HfRe2S3Se2Te (space group Cm)
functional: r2SCAN+rVV10
hole effective mass mh* harmonically averaged over directions: 1.514 m0

GeIBr (space group C2/m)
functional: LDA
calculated E_gap: 1.86 eV